First-principles data

Calculations on the reaction HfCp(NMe2)3 → Hf(C5H5)(NMe2)2* + NMe2* (HfCp(NMe2)3 = (cyclopentadienyl)tris(dimethylamido)hafnium) at a full inhibitor layer of benzaldehyde (bound by benzaldehyde → C7H5O* + ½ H2; 2.5 per nm²), less one molecule per cell, on bare (0001) face of ruthenium (A = 1.57 nm² per cell) with r2SCAN+rVV10 yield a Bader charge of the reacting Ru atom at the transition state of 0.19 e, a Bader charge of the reacting Hf atom at the transition state of 2.27 e and a Bader charge of the reacting N atom at the transition state of -1.06 e.